Simulation summary

Compound & Space group & Case & Method & Remark & Result \\
\hline
HfTa2Nb2C5 & C2/m & (010) face, t_film = 9.0 Å & HSE06 & - & calculated band gap 0.00 eV \\
Au3Ag2 & P4/m & (110) face, t_film = 18.0 Å & HSE06 & doubtful: it includes the strain energy of another functional's geometry & surface energy σ 1.02 J m⁻² \\
Pb2Ge8SeS3Te6 & Cm & - & PBEsol & - & directionally averaged hole effective mass (harmonic mean) 0.105 m_e; mixing energy relative to PbGe4S2Te3 and PbGe4Se2Te3 in the Cm structure 0.179 meV per atom \\
Rb3Mn2Br7 & I4/mmm & (001) face, t_film = 13.6 Å & r2SCAN+rVV10 & not the ground state & max. atomic spin moment ms 4.596 Bohr magnetons \\
Zr4CoPd & P4/mcc & neutral vacancy on the palladium sublattice (VPd), 24-atom host supercell, chemical potentials taken from the elemental phases & PBEsol & - & formation energy 2.54 eV \\
MnFe3Pt4Ni5 & Cm & - & PET-OMat-S (machine-learned potential) & - & formation enthalpy -0.15 eV/atom \\
PtCu6 & R-3m & Au substituting for Pt, 1 in 4 & r²SCAN & - & substitutional energy 0.54 eV \\
FeNi5P & P4/mmm & - & PBEsol+DMFT & - & calculated band gap 0.00 eV \\